Relaxed structures from a DFT study of interstitial H in InAl3As4 (P-43m)

They can include metastable forms and reference structures, such as a clean host or a free molecule. Learned potentials proposed many of the starting structures, and made any amorphous part.

A periodic cell (Al36As48HIn12, charge +1), relaxed in r2SCAN:
97
Lattice="5.7807 11.5614 5.7807 5.7807 5.7807 -11.5614 -5.7807 11.5614 -5.7807" pbc="T T T"
H 0.677 18.034 -16.306
As 1.664 18.998 -15.647
Al 0.029 14.434 -14.451
Al 2.971 17.298 -14.366
As 1.499 15.839 -13.052
In 0.003 11.575 -11.57
Al 2.892 14.445 -11.555
Al -2.88 14.462 -11.568
Al 2.869 8.682 -11.531
In 0.002 17.357 -11.546
Al 2.895 20.239 -11.536
As 4.286 10.065 -10.06
As 1.511 13.063 -10.054
As -1.501 15.838 -10.056
As 4.276 15.836 -10.061
As 4.288 21.627 -10.052
As 1.513 18.851 -10.045
Al -0.001 8.681 -8.668
Al 2.889 11.559 -8.669
Al 0.008 14.45 -8.68
Al 5.779 14.451 -8.675
Al 2.891 17.332 -8.671
Al 0.002 20.232 -8.669
Al 5.783 20.235 -8.666
Al 2.894 23.116 -8.668
Al 5.75 8.751 -8.584
As 4.269 7.287 -7.287
As 1.507 10.056 -7.285
As -1.505 13.058 -7.305
As 4.267 13.076 -7.297
As 1.504 15.828 -7.289
As 7.281 15.84 -7.286
As 4.268 18.853 -7.301
As 1.504 21.619 -7.287
As 7.29 21.618 -7.282
As 4.273 24.642 -7.3
As 7.297 10.094 -7.242
In 0.003 5.797 -5.788
Al -2.876 8.65 -5.752
Al 2.884 8.669 -5.775
In 0.015 11.573 -5.782
In 5.753 11.583 -5.762
Al 8.627 14.409 -5.786
Al -2.853 14.488 -5.842
Al 2.893 14.453 -5.78
In -0.004 17.339 -5.805
In 5.769 17.349 -5.789
Al 2.891 20.231 -5.791
As 1.508 7.287 -4.271
As 4.272 10.048 -4.276
As -1.489 10.062 -4.28
As 1.516 13.07 -4.272
As 7.274 13.057 -4.255
As -1.504 15.833 -4.278
As 4.281 15.839 -4.281
As 10.016 15.788 -4.255
As 1.519 18.824 -4.3
As 7.274 18.849 -4.272
As 4.283 21.617 -4.293
Al -2.878 5.767 -2.886
Al 2.893 5.778 -2.896
Al 0.009 8.668 -2.887
Al 2.892 11.554 -2.892
Al 0.016 14.453 -2.894
Al 5.78 14.461 -2.888
Al 2.894 17.334 -2.893
Al 8.654 17.357 -2.892
Al 0.006 20.189 -2.941
Al 2.903 23.134 -2.93
As 1.557 21.563 -1.562
As 1.489 4.284 -1.511
As -1.513 7.296 -1.515
As 4.265 7.292 -1.515
As 1.506 10.058 -1.504
As -1.482 13.093 -1.481
As 4.266 13.077 -1.52
As 1.505 15.843 -1.507
As 7.288 15.845 -1.506
As -1.508 18.855 -1.518
As 4.267 18.86 -1.516
In -0.001 5.804 -0.001
Al 2.89 8.671 -0.003
In 0.008 11.555 0.008
In 5.775 11.569 -0.02
Al 2.892 14.454 -0.01
In -0.002 17.346 -0.007
As 1.512 7.291 1.508
As 4.284 10.06 1.496
As 1.497 13.083 1.492
As 7.293 13.069 1.484
As 4.281 15.842 1.488
As 1.515 18.832 1.51
Al 2.852 11.554 2.846
Al 2.888 5.781 2.886
Al 5.804 14.463 2.85
As 4.215 13.129 4.208
In 5.456 11.247 5.416

A periodic cell (Al36As48HIn12, charge +1), relaxed in r2SCAN with forces of up to 0.11 eV/Å left:
97
Lattice="5.7807 11.5614 5.7807 5.7807 5.7807 -11.5614 -5.7807 11.5614 -5.7807" pbc="T T T"
Al 2.938 11.496 -14.396
Al -0.016 14.554 -14.348
As 1.523 15.894 -13.004
In 5.78 5.805 -11.56
Al 2.892 8.662 -11.554
Al 2.851 20.194 -11.562
In 0.001 11.576 -11.547
Al 2.894 14.453 -11.539
In -0.032 17.374 -11.533
H 6.333 24.058 -10.654
As 4.276 10.056 -10.063
As -1.507 15.829 -10.054
As 4.288 15.838 -10.053
As 1.514 13.067 -10.046
As 1.498 18.84 -10.031
As 4.238 21.567 -10.024
As 7.435 24.798 -9.877
Al 0.009 8.671 -8.679
Al 5.778 8.669 -8.676
Al 2.893 11.55 -8.67
Al 0.002 14.448 -8.67
Al 5.785 14.448 -8.667
Al 2.894 17.327 -8.668
Al 5.807 20.202 -8.667
Al 2.878 23.141 -8.665
As 4.264 7.295 -7.298
As 1.507 10.047 -7.288
As 7.28 10.055 -7.284
As -1.517 13.071 -7.298
As 4.269 13.071 -7.298
As 1.504 15.832 -7.286
As 7.293 15.83 -7.281
As 4.273 18.849 -7.297
As 1.511 21.625 -7.282
As 7.272 21.61 -7.271
As 4.276 24.638 -7.287
Al 2.886 2.89 -5.774
In 0.014 5.793 -5.783
Al -2.842 8.729 -5.83
Al 2.893 8.67 -5.779
In 0.004 11.567 -5.807
In 5.769 11.567 -5.787
Al 2.894 14.45 -5.787
Al -2.891 14.45 -5.785
Al 8.657 14.455 -5.751
In -0.003 17.349 -5.802
In 5.788 17.348 -5.787
Al 2.904 20.238 -5.787
As 1.515 7.285 -4.273
As -1.488 10.069 -4.276
As 4.282 10.053 -4.28
As 1.522 13.046 -4.295
As -4.267 13.073 -4.271
As 7.277 13.066 -4.27
As -1.495 15.838 -4.288
As 4.285 15.835 -4.288
As 10.07 15.843 -4.276
As 1.515 18.848 -4.295
As 7.292 18.843 -4.271
As 4.281 21.617 -4.277
Al 0.009 2.884 -2.887
Al 2.892 5.771 -2.891
Al 0.013 8.667 -2.898
Al 5.783 8.68 -2.884
Al 2.893 11.545 -2.894
Al -2.887 11.567 -2.891
Al 0.006 14.411 -2.938
Al 5.78 14.457 -2.885
Al 8.67 17.336 -2.888
Al 2.909 17.357 -2.925
Al 0.023 20.235 -2.923
Al 2.892 23.117 -2.897
As 1.568 15.777 -1.561
As -1.562 18.892 -1.568
As 1.503 4.278 -1.505
As -1.51 7.304 -1.511
As 4.268 7.294 -1.519
As 1.504 10.053 -1.507
As -1.504 13.076 -1.512
As 4.269 13.067 -1.517
As 7.287 15.835 -1.503
As 4.276 18.848 -1.517
As 1.489 21.626 -1.509
In -0.315 17.002 -0.356
In -0.008 5.778 -0.009
Al 2.892 8.667 -0.007
In -0.002 11.557 -0.007
In 5.785 11.572 -0.003
Al 2.909 14.418 0.027
As 1.492 7.292 1.487
As 4.282 10.053 1.491
As 1.517 13.044 1.51
As 7.291 13.067 1.509
As 4.291 15.834 1.495
Al 2.851 5.766 2.845
Al 2.905 11.541 2.896
As 4.267 13.075 4.265

A periodic cell (Al18As24HIn6, charge +1), relaxed in HSE06 with forces of up to 0.13 eV/Å left:
49
Lattice="-5.7807 -5.7807 5.7807 -5.7807 5.7807 5.7807 -5.7807 0 -11.5614" pbc="T T T"
As -7.327 -1.541 -10.002
Al -8.684 0.031 -8.648
As -10.061 -1.494 -7.275
As -7.295 1.507 -7.241
Al -8.636 -2.855 -5.817
In -11.561 0.003 -5.761
In -5.794 -0.015 -5.75
Al -8.666 2.879 -5.714
H -10.895 -5.136 -4.628
As -13.06 -1.502 -4.252
As -7.299 -1.515 -4.237
As -10.06 1.493 -4.247
As -9.912 -4.125 -4.062
Al -5.771 -2.888 -2.86
Al -14.431 0.029 -2.891
Al -8.667 0.012 -2.856
Al -2.93 0.009 -2.908
Al -11.536 2.884 -2.866
Al -5.78 2.892 -2.857
Al -11.597 -2.811 -2.77
As -15.769 -1.558 -1.541
As -4.269 -1.5 -1.487
As -13.047 1.5 -1.484
As -7.287 1.515 -1.479
As -10.058 4.272 -1.464
As -7.251 -4.256 -1.437
As -10.042 -1.469 -1.44
Al -8.671 -2.886 0.044
In -5.795 -0.015 0.001
Al -8.67 2.883 0.036
In -11.554 0.02 0.06
As -10.085 -4.268 1.511
As -13.063 -1.496 1.543
As -7.289 -1.495 1.534
As -10.048 1.515 1.549
As -4.286 1.484 1.502
As -7.29 4.274 1.537
Al -5.765 -2.873 2.882
Al -8.666 0.008 2.922
Al -5.78 2.857 2.879
Al -14.376 -0.025 3.013
As -7.337 -4.218 4.241
As -10.045 -1.506 4.297
As -7.279 1.51 4.303
In -6.098 5.458 5.433
Al -8.691 -2.88 5.826
In -11.552 -0.027 5.814
Al -8.701 2.864 5.797
As -10.066 1.494 7.306

A periodic cell (Al18As24HIn6, net moment 1 μB), relaxed in HSE06:
49
Lattice="-5.7807 -5.7807 5.7807 -5.7807 5.7807 5.7807 -5.7807 0 -11.5614" pbc="T T T"
As -10.054 -1.538 -7.282
As -7.299 1.491 -7.288
Al -8.654 -2.924 -5.763
In -5.748 0.005 -5.817
Al -8.671 2.883 -5.776
As -10.067 -4.292 -4.271
As -7.313 -1.44 -4.29
As -10.071 1.499 -4.28
Al -11.572 -2.905 -2.893
Al -2.905 -0.028 -2.883
Al -11.582 2.882 -2.903
Al -5.79 2.88 -2.891
Al -8.716 0.021 -2.849
As -7.301 -4.304 -1.471
As -4.31 -1.558 -1.546
As -10.065 -1.533 -1.497
As -13.064 1.485 -1.512
As -7.281 1.494 -1.494
As -10.056 4.246 -1.516
Al -8.673 -2.902 0.018
In -11.558 -0.006 0.005
In -5.77 -0.039 -0.018
Al -8.662 2.881 0.004
As -10.062 -4.29 1.513
As -13.068 -1.51 1.506
As -7.274 -1.523 1.508
As -10.015 1.468 1.499
As -4.284 1.48 1.498
H -12.8 2.147 1.46
As -7.285 4.265 1.51
Al -11.626 2.8 2.822
Al -5.782 -2.916 2.894
Al -14.453 -0.005 2.894
Al -8.65 -0.028 2.901
Al -2.905 -0.021 2.89
Al -5.786 2.867 2.887
As -7.295 -4.3 4.278
As -10.056 -1.524 4.277
As -7.28 1.485 4.284
As -4.277 4.256 4.27
Al -8.675 -2.912 5.783
In -11.553 -0.021 5.788
In -5.774 -0.029 5.775
Al -8.688 2.879 5.764
In -5.78 5.763 5.775
As -7.29 -1.52 7.282
As -10.054 1.49 7.285
As -7.301 4.268 7.272
Al -8.674 -0.017 8.667

A periodic cell (Al18As24HIn6, charge -1), relaxed in HSE06:
49
Lattice="-5.7807 -5.7807 5.7807 -5.7807 5.7807 5.7807 -5.7807 0 -11.5614" pbc="T T T"
As -7.311 1.52 -7.308
As -9.932 -1.637 -7.179
In -11.492 -0.055 -5.831
In -5.742 0.075 -5.823
Al -8.671 2.899 -5.774
Al -8.375 -3.091 -5.485
As -7.303 -1.264 -4.261
As -10.095 1.538 -4.287
As -10.111 -4.312 -4.238
Al -11.581 -2.879 -2.897
Al -11.602 2.904 -2.912
Al -5.791 2.897 -2.889
Al -2.94 -0.042 -2.844
Al -8.713 0.104 -2.844
As -4.383 -1.638 -1.635
As -10.031 -1.527 -1.521
As -13.042 1.47 -1.545
As -7.269 1.533 -1.459
As -10.077 4.247 -1.495
As -7.335 -4.312 -1.447
In -5.725 -0.062 -0.062
Al -8.653 -2.874 0.035
In -11.533 -0.014 -0.025
Al -8.665 2.901 0.029
H -12.966 1.773 1.403
As -10.04 -4.258 1.525
As -13.064 -1.491 1.503
As -7.24 -1.494 1.521
As -1.543 -1.494 1.479
As -10.014 1.467 1.487
As -4.283 1.473 1.499
As -7.284 4.295 1.524
Al -11.879 2.672 2.578
Al -5.734 -2.867 2.935
Al -14.476 -0.006 2.911
Al -8.639 -0.002 2.9
Al -2.936 -0.048 2.928
Al -5.787 2.872 2.88
As -7.295 -4.279 4.263
As -10.046 -1.509 4.279
As -7.263 1.492 4.297
Al -8.713 2.918 5.727
Al -8.666 -2.908 5.792
In -11.548 -0.003 5.787
In -5.796 5.775 5.762
As -7.279 -1.487 7.262
As -10.056 1.52 7.275
Al -8.677 0.004 8.646
As -10.057 -1.507 10.042

A periodic cell (Al18As24HIn6, net moment 1 μB), relaxed in HSE06:
49
Lattice="-5.7807 -5.7807 5.7807 -5.7807 5.7807 5.7807 -5.7807 0 -11.5614" pbc="T T T"
As -10.032 -1.556 -7.267
As -7.303 1.489 -7.291
In -5.738 0.016 -5.826
Al -8.67 2.879 -5.772
Al -8.621 -2.956 -5.729
As -10.077 -4.303 -4.265
As -7.297 -1.422 -4.276
As -10.073 1.495 -4.282
Al -11.575 -2.907 -2.892
Al -2.899 -0.03 -2.88
Al -11.581 2.876 -2.904
Al -5.79 2.876 -2.893
Al -8.716 0.03 -2.844
As -7.303 -4.307 -1.479
As -4.301 -1.559 -1.542
As -10.056 -1.539 -1.502
As -13.06 1.473 -1.52
As -7.278 1.493 -1.487
As -10.056 4.237 -1.511
Al -8.664 -2.904 0.018
In -11.554 -0.019 -0.005
In -5.765 -0.044 -0.015
Al -8.665 2.874 0.012
H -12.914 2.192 1.406
As -10.053 -4.29 1.516
As -13.068 -1.51 1.508
As -7.273 -1.523 1.513
As -10.033 1.466 1.5
As -4.282 1.476 1.501
As -7.285 4.264 1.506
Al -11.625 2.809 2.827
Al -5.774 -2.914 2.9
Al -14.46 -0.012 2.897
Al -8.656 -0.024 2.901
Al -2.906 -0.031 2.892
Al -5.785 2.865 2.884
As -7.292 -4.297 4.277
As -10.055 -1.531 4.275
As -7.277 1.482 4.282
As -4.275 4.249 4.272
Al -8.671 -2.915 5.787
In -11.551 -0.024 5.782
In -5.767 -0.04 5.767
Al -8.683 2.873 5.766
In -5.783 5.757 5.77
As -7.287 -1.52 7.283
As -10.055 1.488 7.284
As -7.298 4.262 7.274
Al -8.678 -0.021 8.664

A periodic cell (Al18As24HIn6, charge +1), relaxed in DD-RSH-CAM with forces of up to 0.39 eV/Å left:
49
Lattice="-5.7807 -5.7807 5.7807 -5.7807 5.7807 5.7807 -5.7807 0 -11.5614" pbc="T T T"
As -7.327 -1.54 -9.999
Al -8.684 0.032 -8.647
As -10.06 -1.495 -7.276
As -7.296 1.508 -7.241
Al -8.639 -2.858 -5.817
In -11.561 0.003 -5.761
In -5.796 -0.016 -5.75
Al -8.666 2.879 -5.714
H -10.893 -5.134 -4.624
As -13.06 -1.503 -4.251
As -7.302 -1.518 -4.236
As -10.059 1.493 -4.246
As -9.92 -4.133 -4.07
Al -5.771 -2.888 -2.86
Al -14.431 0.029 -2.891
Al -8.668 0.012 -2.856
Al -2.929 0.011 -2.907
Al -11.536 2.884 -2.865
Al -5.78 2.892 -2.857
Al -11.597 -2.814 -2.772
As -15.765 -1.558 -1.541
As -4.266 -1.501 -1.488
As -13.047 1.5 -1.484
As -7.288 1.516 -1.479
As -10.057 4.272 -1.464
As -7.252 -4.255 -1.438
As -10.041 -1.471 -1.443
Al -8.671 -2.886 0.043
In -5.795 -0.015 0
Al -8.67 2.884 0.036
In -11.554 0.02 0.059
As -10.085 -4.268 1.512
As -13.063 -1.496 1.544
As -7.29 -1.495 1.535
As -10.047 1.515 1.549
As -4.286 1.484 1.502
As -7.291 4.274 1.539
Al -5.765 -2.873 2.882
Al -8.665 0.009 2.923
Al -5.779 2.859 2.881
Al -14.378 -0.025 3.011
As -7.338 -4.214 4.242
As -10.044 -1.507 4.296
As -7.279 1.512 4.303
In -6.094 5.462 5.436
Al -8.691 -2.879 5.827
In -11.553 -0.027 5.813
Al -8.699 2.865 5.798
As -10.066 1.495 7.306

A periodic cell (Al18As24HIn6, net moment 1 μB), relaxed in DD-RSH-CAM:
49
Lattice="-5.7807 -5.7807 5.7807 -5.7807 5.7807 5.7807 -5.7807 0 -11.5614" pbc="T T T"
As -10.054 -1.538 -7.284
As -7.299 1.491 -7.289
Al -8.655 -2.922 -5.764
In -5.75 0.003 -5.816
Al -8.671 2.882 -5.776
As -10.065 -4.29 -4.27
As -7.314 -1.443 -4.288
As -10.07 1.5 -4.279
Al -11.572 -2.905 -2.893
Al -2.905 -0.028 -2.882
Al -11.583 2.882 -2.903
Al -5.79 2.879 -2.891
Al -8.715 0.021 -2.85
As -7.303 -4.302 -1.474
As -4.308 -1.559 -1.547
As -10.065 -1.533 -1.498
As -13.066 1.487 -1.513
As -7.282 1.494 -1.494
As -10.056 4.244 -1.516
Al -8.673 -2.901 0.017
In -11.558 -0.005 0.005
In -5.77 -0.039 -0.018
Al -8.662 2.882 0.004
As -10.061 -4.289 1.514
As -13.069 -1.511 1.507
As -7.275 -1.523 1.509
As -10.015 1.469 1.501
As -4.284 1.481 1.498
H -12.796 2.137 1.457
As -7.286 4.266 1.51
Al -11.625 2.802 2.823
Al -5.783 -2.916 2.894
Al -14.454 -0.006 2.895
Al -8.651 -0.028 2.902
Al -2.905 -0.021 2.89
Al -5.786 2.868 2.886
As -7.295 -4.3 4.278
As -10.056 -1.525 4.276
As -7.281 1.486 4.284
As -4.276 4.255 4.27
Al -8.675 -2.912 5.783
In -11.553 -0.021 5.787
In -5.774 -0.028 5.776
Al -8.687 2.879 5.764
In -5.779 5.763 5.775
As -7.291 -1.52 7.283
As -10.053 1.49 7.286
As -7.301 4.269 7.272
Al -8.674 -0.017 8.668

A periodic cell (Al18As24HIn6, charge -1), relaxed in DD-RSH-CAM:
49
Lattice="-5.7807 -5.7807 5.7807 -5.7807 5.7807 5.7807 -5.7807 0 -11.5614" pbc="T T T"
As -7.313 1.521 -7.31
As -9.927 -1.643 -7.178
In -11.49 -0.057 -5.832
In -5.741 0.075 -5.824
Al -8.671 2.898 -5.774
Al -8.372 -3.091 -5.483
As -7.306 -1.263 -4.257
As -10.095 1.54 -4.286
As -10.108 -4.31 -4.236
Al -11.58 -2.878 -2.897
Al -11.603 2.905 -2.914
Al -5.791 2.897 -2.889
Al -2.941 -0.043 -2.843
Al -8.716 0.107 -2.841
As -4.384 -1.644 -1.641
As -7.337 -4.309 -1.45
As -10.031 -1.527 -1.52
As -13.045 1.472 -1.548
As -7.27 1.535 -1.459
As -10.076 4.242 -1.496
In -5.724 -0.064 -0.063
Al -8.653 -2.873 0.035
In -11.535 -0.011 -0.022
Al -8.664 2.902 0.03
H -12.962 1.774 1.398
As -10.038 -4.257 1.527
As -13.067 -1.492 1.505
As -7.24 -1.496 1.523
As -1.545 -1.494 1.479
As -10.011 1.469 1.491
As -4.282 1.473 1.501
As -7.285 4.296 1.525
Al -11.88 2.672 2.575
Al -5.733 -2.866 2.936
Al -14.478 -0.007 2.912
Al -8.638 -0.003 2.902
Al -2.938 -0.05 2.929
Al -5.787 2.872 2.88
As -7.297 -4.278 4.261
As -10.044 -1.512 4.277
As -7.263 1.494 4.297
Al -8.714 2.919 5.725
Al -8.666 -2.909 5.792
In -11.548 -0.002 5.786
In -5.795 5.776 5.761
As -7.28 -1.488 7.263
As -10.055 1.523 7.276
Al -8.678 0.004 8.645
As -10.055 -1.509 10.04

A periodic cell (Al18As24HIn6, net moment 1 μB), relaxed in DD-RSH-CAM:
49
Lattice="-5.7807 -5.7807 5.7807 -5.7807 5.7807 5.7807 -5.7807 0 -11.5614" pbc="T T T"
As -10.032 -1.557 -7.269
As -7.303 1.49 -7.292
In -5.739 0.014 -5.825
Al -8.669 2.879 -5.772
Al -8.622 -2.953 -5.73
As -10.075 -4.301 -4.263
As -7.299 -1.425 -4.275
As -10.073 1.496 -4.281
Al -11.574 -2.907 -2.892
Al -2.899 -0.03 -2.879
Al -11.582 2.877 -2.904
Al -5.79 2.876 -2.893
Al -8.716 0.029 -2.845
As -7.304 -4.305 -1.481
As -4.299 -1.56 -1.542
As -10.055 -1.539 -1.503
As -13.061 1.475 -1.52
As -7.279 1.494 -1.487
As -10.056 4.235 -1.511
Al -8.664 -2.903 0.018
In -11.555 -0.019 -0.005
In -5.764 -0.044 -0.015
Al -8.665 2.875 0.012
H -12.91 2.18 1.402
As -10.052 -4.289 1.517
As -13.069 -1.511 1.509
As -7.275 -1.522 1.514
As -10.033 1.468 1.501
As -4.282 1.477 1.501
As -7.285 4.265 1.507
Al -11.624 2.812 2.828
Al -5.774 -2.913 2.9
Al -14.461 -0.013 2.898
Al -8.657 -0.024 2.902
Al -2.907 -0.031 2.892
Al -5.785 2.865 2.884
As -7.293 -4.297 4.277
As -10.054 -1.533 4.274
As -7.278 1.483 4.281
As -4.274 4.248 4.271
Al -8.671 -2.915 5.788
In -11.551 -0.023 5.78
In -5.767 -0.04 5.767
Al -8.682 2.873 5.766
In -5.782 5.757 5.77
As -7.288 -1.519 7.284
As -10.055 1.489 7.284
As -7.299 4.263 7.274
Al -8.679 -0.021 8.665

A periodic cell (Al18As24HIn6, atomic moments summing to 0.5 μB), relaxed in r2SCAN with forces of up to 0.14 eV/Å left:
49
Lattice="-5.7807 -5.7807 5.7807 -5.7807 5.7807 5.7807 -5.7807 0 -11.5614" pbc="T T T"
As -7.295 -1.506 -10.038
Al -8.673 0.018 -8.659
As -7.298 1.513 -7.257
As -10.056 4.266 -7.28
Al -8.631 -2.845 -5.806
In -11.567 -0.013 -5.764
In -5.774 -0.005 -5.78
Al -8.667 2.914 -5.75
As -10.072 -4.247 -4.355
As -7.28 -1.498 -4.251
As -10.058 1.502 -4.277
As -13.058 -1.51 -4.246
Al -11.539 -2.915 -2.858
Al -5.763 -2.885 -2.875
Al -14.449 -0.004 -2.874
Al -8.678 0.007 -2.876
Al -2.899 0.018 -2.893
Al -11.561 2.878 -2.887
H -10.098 -4.561 -2.132
As -7.258 -4.259 -1.479
As -10.059 -1.495 -1.484
As -4.26 -1.494 -1.493
As -13.059 1.499 -1.497
As -7.28 1.505 -1.496
As -10.06 4.229 -1.476
Al -8.661 -2.881 0.01
In -11.584 -0.02 0.036
In -5.785 -0.012 0.01
Al -8.658 2.872 0.027
As -10.07 -4.257 1.506
As -7.289 -1.497 1.531
As -10.058 1.494 1.517
As -4.276 1.504 1.503
As -7.282 4.285 1.517
As -13.104 -1.464 1.552
Al -11.575 -2.867 2.896
Al -5.779 -2.892 2.897
Al -8.668 0.011 2.913
Al -5.784 2.882 2.893
Al -14.522 0.068 2.971
As -7.291 -4.27 4.285
As -10.045 -1.51 4.285
As -4.277 -1.494 4.273
As -7.275 1.505 4.304
Al -8.664 -2.878 5.8
In -11.548 -0.009 5.788
Al -8.676 2.885 5.794
In -5.811 5.747 5.765
As -10.054 1.499 7.303
